NbTaAg2O6 in R3; r²SCAN, on the structure from HSE06, of the electrons alone, at long wavelengths; r2SCAN refractive index 2.425; birefringence calculated with r²SCAN 0.074
Sn8LiRb4TeBr3Cl16 in P1; r²SCAN, on the structure from HSEsol, of the electrons alone, at long wavelengths; r2SCAN refractive index 1.986; birefringence calculated with r²SCAN 0.368
TaNS in R-3m; r²SCAN, on the structure from HSE06, of the electrons alone, at long wavelengths; r2SCAN refractive index 2.960; birefringence calculated with r²SCAN 1.372
Ti5Zr3Bi8O28 in P1; r²SCAN, on the structure from r²SCANh, of the electrons alone, at long wavelengths; r2SCAN refractive index 2.399; birefringence calculated with r²SCAN 0.031